Compound; Symmetry; System; experiment; Theory; Remark; Result
(V_S + H) near the interface of monolayer MoS2 with an overlying amorphous HfO2 film; -; 1.5 Å from interface 1 in monolayer MoS2; -; HISS; "one site in one model; not checked against measurements"; binding energy (positive if bound) relative to a free H atom (charge -2 before and after) 2.26 eV
amorphous 2:3:1 indium-gallium-zinc oxide; -; "Ga atom (bonded to 4 O; 3.48 Å from the defect) at an O vacancy holding two H (charge 0; as two H on metals; the missing O was bonded to 2 In and 2 Ga; nearest metals Ga at 2.2 Å, In at 2.3 Å, In at 2.4 Å, Ga at 2.5 Å and In at 3.4 Å)"; -; DFT (r2SCAN); "not checked against measurements; a learned potential made the glass; with the core hole its sign may differ"; "initial-state Ga 1s binding-energy shift (relative to its element's mean in the defect-free film) -0.03 eV; initial-state Ga 1s binding-energy shift (relative to the same atom without the defect) -0.14 eV"
a single Zr adatom on Pt(111); -; -; -; RPBE; the same calculation in r2SCAN+rVV10 missed its lab check on metal adatoms; adsorption energy from the free atom (negative if bound) -7.438 eV
amorphous Ga-Zn oxide (Ga:Zn = 5:1); -; "Ga atom (neighbours O at 1.90, 1.91, 1.95, 1.96 and 1.98 Å; nearest metal Ga at 2.81 Å; 2.91 Å from the defect) at an O vacancy holding one H (charge 0; as H on metal; the missing O was bonded to 3 Ga; nearest metals Ga at 1.5 Å, Ga at 2.9 Å, Ga at 3.1 Å, Ga at 3.2 Å and Ga at 3.3 Å)"; -; DFT (r2SCAN); "not checked against measurements; a learned potential made the glass; this method's Ga and In couplings were 30 to 70% too small in two measured radicals; the isotropic part lacks core polarization; this form is never the stable one in HSE06"; "isotropic ⁶⁹Ga hyperfine coupling 98.0 MHz; principal ⁶⁹Ga hyperfine value (smallest in size) 94.0 MHz; principal ⁶⁹Ga hyperfine value (middle in size) 95.0 MHz; principal ⁶⁹Ga hyperfine value (largest in size) 106 MHz"
Si–Ge bond oxidation in Si(OH)3-Ge(GeH3)3 (SiGe cluster model) by aqueous H2O2; -; 3 more waters included explicitly, 1 mol dm⁻³ etchant, oxidation proceeds stepwise; -; LC-ωPBE-D3(BJ)/SMD//B3LYP-D4; "this method missed its lab check; the change with temperature is unreliable; ωB97M-V's barriers for Ge and SiGe are far above those from measured etch rates"; log10 of the Eyring rate per bond in s⁻¹ (80 °C, 1 mol/L of etchant) -4.4
S diffusion in bulk bcc Mo; -; -; -; RPBE; the same calculation in r2SCAN missed its lab check; migration barrier of the S interstitial or interstitialcy 0.25 eV
elementary step SiH2I2* → SiHI2* + H* on RuSi(110) (CsCl structure, Ru/Si termination) precovered with 14.4 Si nm⁻²; -; 0.97 nm² of surface per periodic cell; -; optB88-vdW//rev-vdW-DF2; "not checked against measurements; the surface itself rearranges"; reaction energy (each species adsorbed separately) -0.74 eV
(-111) facet of monoclinic HfO2 hydroxylated to 2.3 terminal and 2.3 bridging OH sites per nm²; -; band of the Mo-O stretch of O bonded to Hf and Mo (one mode per cell) at the reacting site after the step O-MoF5* + H2O → O-MoF4(OH)* + HF (earlier: MoF6 binds at O-H and loses F as HF), cell covering 1.3 square nanometres; -; rev-vdW-DF2; "such values missed their lab check in r2SCAN+rVV10; other bonds also changed, which the equation doesn't show; the product may have lower forms"; harmonic wavenumber 885 cm-1
GaAl3P4; P-43m; point defect In_{Ga}, alloy with ordered site occupancies; -; hybrid DFT (HSE06); -; "distance from the In atom to its nearest neighbour, P (charge 0) 2.51 Å; displacement of the In atom from the lattice site (charge 0) 0.00 Å"
the reaction Si3H8* → SiH3SiH2SiH2* + H* on Si-terminated CoSi2(111) precovered with 0.7 iPr-dad per nm²; -; 1.49 nm² cell, iPr-dad: 1,4-diisopropyl-1,4-diazabutadiene; -; optB88-vdW//rev-vdW-DF2; the same calculation in rev-vdW-DF2 missed its lab check on clean surfaces' barriers; "activation barrier from the adsorbed reactant 0.62 eV; energy of the transition state relative to the gas-phase reactant -0.21 eV"
clean (100) surface of MgO; -; "O atom (bonded to C; O-C 1.14 Å; one of 2 alike) of intact adsorbed Mo(CO)6, 0.71 nm⁻² coverage"; -; r²SCAN ΔSCF on r²SCAN+rVV10 geometries; "its lab check passed, but had no case like this; a bond of the surface opens"; "core-level O 1s binding energy (from the vacuum level of the adsorbate-free surface, calibrated to one measured line) 537.98 eV; core-level O 1s binding-energy shift (relative to the substrate's own line) 4.11 eV; initial-state part of the O 1s shift (relative to the substrate's own line) 4.13 eV; final-state (screening) part of the O 1s shift (relative to the substrate's own line) -0.02 eV"
Hf0.25Zr0.75O2:La (Pca2₁, 6.25% cation-site substitution, 1.56% of O sites vacant for charge balance); -; no applied stress, one SQS realization with cell contents Zr23Hf7La2O63; -; DFT (LDA); -; "mean static permittivity (at fixed strain) 24.7; static permittivity along the long axis a (at fixed strain) 21.6; static permittivity along b (at fixed strain) 26.0; static permittivity along the polar axis c (at fixed strain) 26.4"
Ru(CH2CHCH2)2 + CH4 → RuH(CH2CHCH2)2(CH3) (gas phase, oxidative addition); -; -; -; transition-state theory with Eckart tunneling on CCSD(T)//ωB97X-D3(BJ); "the same calculation in ωB97M-V missed its lab check on rates; may be far slower at low pressure; its basis overbinds saddles with such heavy atoms, so the barrier is probably too low"; "log10 of the rate constant in cm³ molecule⁻¹ s⁻¹ (100 °C, high-pressure limit) -15.5; log10 of the rate constant in cm³ molecule⁻¹ s⁻¹ (200 °C, high-pressure limit) -15.0; log10 of the rate constant in cm³ molecule⁻¹ s⁻¹ (300 °C, high-pressure limit) -14.6; log10 of the rate constant in cm³ molecule⁻¹ s⁻¹ (400 °C, high-pressure limit) -14.4"
Cu2O(111), starting from the clean surface, with 0.8 O per nm² each exchanged for 2 Cl; -; simulation cell with a 1.24 nm² cross-section parallel to the surface; -; r²SCAN+rVV10; "a rebuilt layer, which a real surface needn't reach; its electronic state is in doubt"; "mean Bader charge before the modification (surface Cu bonded to 1 Cl of the added atoms) 0.32 e; mean Bader charge after the modification (surface Cu bonded to 1 Cl of the added atoms) 0.58 e; mean length of the intact back bonds to Cu, O before the modification (surface Cu bonded to 1 Cl of the added atoms) 2.348 Å; mean length of the intact back bonds to Cu, O after the modification (surface Cu bonded to 1 Cl of the added atoms) 2.468 Å"
amorphous 5:1:3 indium-gallium-zinc oxide; -; Zn atom (bonded to 4 O at 1.92 to 2.04 Å) (the 2nd highest in coupling of 3 such), non-defective cell, melt-quench realization 5; -; HSE06 on r²SCAN geometries; "such values missed their lab check; a learned potential made the glass"; quadrupole coupling C_Q of ⁶⁷Zn 19.1 MHz
germanium-I; -; point defect Se_{Ge}, most stable configuration of each charge state; Ge (Fd-3m): defect level below the conduction band = 0.28 eV (for Se, 300 K, donor); hybrid DFT (HSE06); -; "transition level above valence band (+1/0) 0.49 eV; pressure coefficient of the transition level's height above the valence band (+1/0) 24 meV/GPa; pressure coefficient of the transition level's depth below the conduction band (+1/0) 27 meV/GPa"
α-cristobalite SiO2(101) with 4.9 single silanols per nm²; -; loss peak (mostly the O-H stretch of weakly hydrogen-bonded OH bonded to Si) in the infrared difference spectrum (after less before, reacting groups only, field normal to the surface, 20 cm-1 line width) of the step O-Hf(C5H5)(NMe2)(OH)* + H2O → O-Hf(C5H5)(OH)2* + HNMe2 (earlier: HfCp(NMe2)3 binds at O-H and loses NMe2 as HNMe2, then H2O replaces the grafted group's NMe2 with OH, releasing HNMe2), 1.6 nm² cell; -; r²SCAN+rVV10; "such values missed their lab check in r2SCAN+rVV10; the product may have lower forms"; harmonic wavenumber 3677 cm-1
decomposition of Si3H8* to SiH3SiHSiH3* + H* over Ni/Si-terminated NiSi(111) in the presence of coadsorbed PF3 (2.6 nm⁻²); -; 1.16 nm² of surface per periodic cell; -; r²SCAN+rVV10//rev-vdW-DF2; "not checked against measurements; an adsorbed state may be short-lived"; reaction energy (each species adsorbed separately) -1.52 eV
BP (boron phosphide); F-43m; N_P substitutional defect at a 30° Shockley partial with P core, Burgers vector 1/6⟨112⟩, line along ⟨110⟩, glide plane (111), core structure: glide set, with its core atoms paired along the line, one defect per 12.8 Å of line; -; HSE06 on r²SCAN geometries; the same calculation in r2SCAN missed its lab check in Si; binding energy to the dislocation (positive if they attract, charge 0) 0.76 eV
the sublimation 2 ZnBr2(s) → Zn2Br4(g); -; framework structure, space group I41/acd, 16 formula units per primitive cell; -; PBE0-D4//rev-vdW-DF2; the same calculation in rev-vdW-DF2 missed its lab check on differences between like compounds; "static sublimation energy (no vibrations) 206.6 kJ/mol; sublimation enthalpy at 298 K 201.7 kJ/mol"
F/H-terminated GaN(10-10) (one F per surface Ga, one H per surface N); -; etch step *GaF + *NH + HF(g) + H2O(g) → *GaF-F + *NH-H + H2O(g) (HF splitting its H-F bond over GaF and NH, with H2O as the proton's relay), computational cell spanning 0.99 nm² in the surface plane; -; r²SCAN+rVV10; the saddle covers only a later part of the step; change in the cell's outward dipole (at the transition state, from the surface before the step) 0.28 e Å
2H-aluminum nitride; -; point defect Pd_{Al}, charge 0, spin 3/2, about C3v symmetry, nucleus: Al with 4 N at 1.89 to 1.91 Å, 4.98 Å from the atom with the most spin; -; PBEsol on HSE06 geometries; the isotropic part lacks core polarization; "isotropic ²⁷Al hyperfine coupling a 2.30 MHz; axial ²⁷Al hyperfine coupling b (A∥ = a + 2b) 0.41 MHz"
OsAl; Pm-3m; point defect Ni_{Os}; -; DFT (r2SCAN); not checked against measurements; solution energy (against bulk Ni and bulk Os) -0.52 eV
M-phase (P21/c) Hf0.5Zr0.5O2 (-111) film with 6 layers of metal ions and vacuum on both sides; -; plane-by-plane Hf–Zr alternation, no passivation, In_Hf ×2 and V_O ×1 per 44 Å², dopants in the outermost cation plane; -; LDA on r²SCAN+rVV10 geometries; the same calculation in r2SCAN+rVV10 missed its lab check; segregation energy from the film's middle (negative if favorable) -0.971 eV per In
interstitial O near the a-HfO2/a-InGaZnO4 interface; -; 0.7 Å into amorphous InGaZnO4 from interface 2, bonded to 1 Hf + 1 In + 1 O at charge +1 and to 2 Hf + 1 In at charge -2; -; hybrid DFT (HSE06); "one site in one model; this method missed its lab check"; effective correlation energy U (charge 0) 1.32 eV
Al at the coincidence interface of Mo(110) with Ti(0001); -; most stable interstitial site that displaces no host atom, one solute atom per 1.05 nm², matched at 15:14 surface cells, rotated by 0.4°, Ti strained by 1.4% and -0.6%; -; DFT (r2SCAN); "not checked against measurements; an idealized interface, with no sites tried inside the Ti; the partner has distorted; a lower, rearranged form isn't counted; may depend strongly on the coverage"; segregation energy from a substitutional site in bulk Mo (negative if bound) -0.55 eV
amorphous 3:1:1 indium-gallium-zinc oxide; -; "O atom (bonded to 2 In and 1 Ga; 2.81 Å from the defect) at an O vacancy with one H 2.8 Å away (charge -1; as H on metal; the missing O was bonded to 3 In; the metals nearest to the vacant site are In at 1.6 Å, In at 1.8 Å, In at 2.3 Å, In at 3.2 Å and Ga at 3.6 Å)"; -; DFT (r2SCAN); "not checked against measurements; a learned potential made the glass; it may ionize in a larger cell; metals trap two of the electrons, and in HSE06 such forms are almost never as stable as charge +1; without the cell's charged background, about 0.2 eV higher per unit of positive charge; with the core hole its sign may differ"; "initial-state O 1s binding-energy shift (relative to its element's mean in the defect-free film) 0.18 eV; initial-state O 1s binding-energy shift (relative to the same atom without the defect) 0.14 eV"
a free-standing (101) film of 8 cation layers cut from polar orthorhombic (Pca21) Hf0.5Zr0.5O2; -; polar axis c, Hf and Zr in alternate planes, with 1 HCl taken up on each face per 37 Å² cell; -; r²SCAN+rVV10; not checked against measurements; energy of the crystal that it was cut from relative to the bulk monoclinic (P21/c) phase 38.7 meV per cation
monoclinic zirconia; P2_1/c; Y_{Zr}-Si_{Zr}, charge -1, C1 symmetry, local vibrational mode: the 3rd highest of 3, mainly a stretch of O-Si; -; HSE06 at r²SCAN's lattice; "its lab check passed, but had no case like this; may lie within the host's longitudinal optical band"; harmonic wavenumber 866 cm-1
4H-silicon carbide; P6_3mc; N_{C}-Cl_{C}, 4H polytype, charge -1, spin 1/2, on the hexagonal site of C and the hexagonal site of C, about C1 symmetry, nucleus: Cl with 2 Si at 2.14 to 2.43 Å, part of the defect, 2.43 Å from the atom with the most spin; -; PBEsol on HSE06 geometries; "the isotropic part lacks core polarization; in a test radical the isotropic part was over 25% off the all-electron value"; "isotropic ³⁵Cl hyperfine coupling a 37.1 MHz; axial ³⁵Cl hyperfine coupling b (A∥ = a + 2b) 2.82 MHz"
attack of two HF molecules in water that cleaves the Mo–O bond of MoO2(OH)-OMoO2OH (a molecular model of MoO3); -; via initial addition of the incoming ligand to the metal, 1 M etchant as a preformed complex, 3 added explicit waters; -; r²SCAN-D4/SMD//B3LYP-D4; "this method missed its lab check; includes the metal's uptake of water; the metal may hold too few waters; forms with a further bridge, which can be much lower, were left out"; "Gibbs energy of the first transition state relative to the separated reactants (Mo-F forms, 25 °C) 17.5 kJ/mol; Gibbs energy of the first intermediate relative to the separated reactants (with the bond whole and a new group other than water on the metal, 25 °C) -16.0 kJ/mol; Gibbs energy of the third transition state relative to the separated reactants (Mo-O breaks, 25 °C) 0.8 kJ/mol"
clean rutile TiO2(110); -; "C atom (in CH3; bonded to 3 H, and to Ti of the surface) of the adsorbed product of the step AlMe3 → AlMe2* + Me*, 0.87 nm⁻² coverage"; -; r²SCAN+rVV10; the product may have lower forms; "bond length C-H 1.09 Å; bond length C-Ti (to the surface) 2.06 Å; height above the adsorbate-free surface's top heavy atom 1.2 Å"